First-principles data

Compound, Case, Theory, Remark, Intrinsic-atomic-orbital (IAO) charge of Hf (ground state) [e]
bilayer of a-HfO2 on top of a-In3GaZn2O8, Hf atom (bonded to 6 O at 1.94 to 2.68 Å; 3.2 Å from the defect's centre; 4.7 Å into the amorphous HfO2 from the interface) at an O vacancy (charge 0; 5.5 Å into the amorphous HfO2 from the interface) in a stack, HSE06, one small model of the interface, 1.49
bilayer of a-HfO2 on top of a-In2O3, Hf atom (bonded to 5 O at 1.95 to 2.50 Å and 1 N at 2.22 Å; bonded to the added N; 1.0 Å into the amorphous HfO2 from the interface) at an O vacancy with added NH (charge +5; spin moment 1 μB; 1.3 Å into the amorphous In2O3 from the interface) in a stack, HSE06, one small model of the interface; includes a wider rearrangement of the stack; atoms move off their sites; the passivant doesn't stay bonded at the defect, 1.57